First-principles data

compound; symmetry; functional; B_RPA [GPa]
Zr5HfN5; C2/m, No. 12; the RPA on the bulk modulus (on r2SCAN's orbitals); 238
Be3ZnO4; I-42m, No. 121; the RPA on the bulk modulus (on r2SCAN's orbitals); 197
Ba3As2O8; R-3m, No. 166; the RPA on the bulk modulus (on r2SCAN's orbitals); 82